{"formula": "Y2TaTe5", "sg": "P-1", "xc": "r2SCAN+rVV10", "net moment [μB per atom]": 0.00}
{"formula": "Si7C", "sg": "P-43m", "xc": "DFT-r2SCAN", "shear modulus [GPa]": 81.9, "Young's modulus [GPa]": 198}
{"formula": "Ta3Si", "sg": "P42/n", "case": "(100) face", "xc": "DFT-r2SCAN", "surface energy [J/m²]": 2.94}
{"formula": "CuHfVO5", "sg": "Pnma", "xc": "PET-MAD, harmonic, on a structure that the potential relaxed and DFT didn't", "lowest optical phonon at Γ (negative if imaginary) by a learned potential [cm⁻¹]": -73, "highest phonon at Γ without the LO shift by a learned potential [cm⁻¹]": 879, "lowest phonon among the waves that double the cell (negative if imaginary) by a learned potential [cm⁻¹]": -70, "most imaginary phonon (negative, or 0 if there is none) by a learned potential [cm⁻¹]": -73, "top of the phonon spectrum by a learned potential [cm⁻¹]": 905}
{"formula": "LaGaWO6", "sg": "P-31c", "xc": "DFT-r2SCAN", "net moment [μB per atom]": 0.00}
{"formula": "Lu2Co3Ru", "sg": "P63/mmc", "case": "ISPIN = 1", "xc": "DFT-r2SCAN", "density [g/cm³]": 11.84, "cohesive energy [eV/atom]": 5.01, "states at Fermi level [per eV per atom]": 1.043}
{"formula": "Ga2MoO5", "sg": "C2/c", "xc": "DFT-r2SCAN", "energy of formation [eV per atom]": -2.06}
{"formula": "MnTiN", "sg": "P4/nmm", "case": "double counting: fixed, bands: r2scan, kelvin: 600", "xc": "r2SCAN+DMFT at 600 K with a fixed double counting", "magnetic ions' share of the states at the poorer edge of the gap by DMFT, taken as 0 if there is no gap or a wide band sets it [%]": 0.00}